PBEsol run on AlO(OH) (Pmn21) finished: formation energy = -2.37 eV atom⁻¹ [measured: Al2O3(H2O) (boehmite, Cmcm): formation enthalpy -1980.7 kJ/mol (298 K)]